Computed values

crystal & symmetry & theory & result & experiment \\
\hline
BeMnGeTe₄ & I4̄ & r²SCAN+rVV10 & density 5.23 g cm⁻³; atomization energy per atom 3.33 eV/atom & - \\
Sc2MoCo3Sb3 & P3m1 & DFT-PBE & density 7.41 g cm⁻³; energy relative to competing phases -29 meV per atom; atomization energy per atom 4.69 eV/atom; D(E_F) 0.20 per eV per atom & - \\
HfGeF₈ & C2/c & DFT-r2SCAN & density 4.88 g cm⁻³; energy relative to competing phases 28 meV per atom; atomization energy per atom 5.00 eV/atom & - \\
CaZnSn & P6₃mc & DFT-r2SCAN & density 5.26 g cm⁻³; energy relative to competing phases -56 meV per atom; atomization energy per atom 2.86 eV/atom; D(E_F) 0.09 per eV per atom & - \\
Ag₃Fe₄O₈ & C2/m & r²SCAN+U & density 5.74 g cm⁻³; energy relative to competing phases 72 meV per atom; D(E_F) 0.19 per eV per atom & - \\
Ba₃MgS₄ & I4̄3m & DFT-r2SCAN & density 4.30 g cm⁻³; energy relative to competing phases 163 meV per atom; atomization energy per atom 4.53 eV/atom & - \\
Mn₂InAsTe & I4mm & r²SCAN+rVV10 & density 5.63 g cm⁻³; energy relative to competing phases 70 meV per atom; atomization energy per atom 3.36 eV/atom & - \\
Li₂Si₂O₅ & C222₁ & DFT-r2SCAN & density 2.59 g cm⁻³; energy relative to competing phases 53 meV per atom; atomization energy per atom 5.75 eV/atom & Li2Si2O5 (phase not stated): density = 2.45 g/cm³ (single crystal) \\